{"compound": "wurtzite AlN", "space_group": "P63mc", "system": "S on N's site next to a vacancy of N, charge -1, spin 1/2, about C1 symmetry, nucleus: Al with 2 N at 1.97 to 2.00 Å, 1 S at 2.33 Å and 1 Al at 2.45 Å, 2.81 Å from the atom with the most spin", "method": "r²SCAN on HSE06 geometries", "quadrupole coupling constant C_Q(²⁷Al) [MHz]": -8.84, "Voronoi atomic spin population ρ [electrons]": 0.185}